Formula & Space group & Theory & Remark & Result \\
\hline
TlCu2SnCl8 & P-1 & hybrid DFT (HSE06) & - & theoretical least direct gap 1.05 eV; theoretical band gap with spin-orbit coupling 1.02 eV \\
C17H15IO2S & P-1 & r²SCAN+rVV10 & - & theoretical least direct gap 2.94 eV; theoretical band gap with spin-orbit coupling 2.83 eV \\
cubic perovskite RbCaH$_3$ & - & GW (G₀W₀@r²SCAN) & - & theoretical least direct gap 6.21 eV; quasiparticle weight at valence top 0.78; quasiparticle weight at conduction bottom 0.83; theoretical band gap with spin-orbit coupling 6.20 eV; theoretical least direct gap with spin-orbit coupling 6.20 eV \\
CsNa2PS4 & I-42m & hybrid DFT (HSE06) & - & theoretical least direct gap 3.79 eV; theoretical band gap with spin-orbit coupling 3.78 eV \\
monoclinic Cs$_2$LiCu$_2$Br$_6$ & C2/m & r²SCAN+U+rVV10 & - & theoretical least direct gap 0.29 eV \\
orthorhombic Na$_4$Ra$_3$Sb$_4$ & Immm & r²SCAN+rVV10 & - & theoretical least direct gap 0.28 eV; theoretical band gap with spin-orbit coupling 0.00 eV \\
Rb2SiS3 & C2/m & hybrid DFT (HSE06) & - & theoretical least direct gap 4.00 eV; theoretical band gap with spin-orbit coupling 3.91 eV \\
monoclinic LiTlDyCl$_5$ & C2/c & hybrid DFT (HSE06) & 4f levels left out & theoretical least direct gap 5.33 eV; theoretical band gap with spin-orbit coupling 5.08 eV; theoretical least direct gap with spin-orbit coupling 5.11 eV \\
GdErAg2S4 & Cmm2 & DFT (r2SCAN) & 4f levels left out & theoretical least direct gap 1.66 eV \\
monoclinic GeV$_2$Br$_6$ & C2/m & hybrid DFT (HSE06) & - & theoretical least direct gap 3.36 eV \\
RbTl2CeCl6 & P21/c & r²SCAN+U & - & theoretical least direct gap 2.17 eV; theoretical band gap with spin-orbit coupling 2.08 eV \\
orthorhombic RbB$_5$O$_6$(OH)$_4$·2H$_2$O & Aea2 & hybrid DFT (HSE06) & - & theoretical least direct gap 7.50 eV; theoretical band gap with spin-orbit coupling 7.50 eV \\